{"formula": "(0001) GaN capped with Al2O3", "case": "O atom (bonded to 3 Al at 1.68 to 1.98 Å; 2.6 Å from the defect's centre; 2.9 Å into the amorphous Al2O3 from the interface at the Ga face (0001) of GaN) at an O vacancy (charge +2; 4.8 Å into the amorphous Al2O3 from the interface at the Ga face (0001) of GaN) in a stack", "xc": "HSE06 ΔSCF", "remark": "atoms' shifts narrowly missed their lab check; one small model of the interface; the glass has partly ordered; includes a wider rearrangement of the stack; not converged with the cell's size", "O 1s chemical shift from the average binding energy in the bulk-like region of the amorphous Al2O3 in the absence of the defect [eV]": 0.68}
{"formula": "reduced-density amorphous InGaZnO4 (ρ = 5.24 g cm⁻³)", "case": "O atom (neighbours Ga at 1.93 Å (which has 4 O), Zn at 1.97 Å (4 O), Zn at 2.01 Å (4 O), In at 2.33 Å (4 O); 3.27 Å from the defect) at an O vacancy holding one H (charge 0; as H on metal; the missing O was bonded to 1 In, 1 Ga and 1 Zn; nearest metals Ga at 1.9 Å, Zn at 2.3 Å, In at 2.3 Å, Zn at 2.7 Å and In at 3.2 Å)", "xc": "r²SCAN", "remark": "a learned potential made the glass; it may ionize in a larger cell; this form is never the stable one in HSE06", "spin-up minus spin-down s-electron count in the atomic PAW sphere [electrons]": 0.013, "atomic p spin population (PAW sphere) [electrons]": 0.063}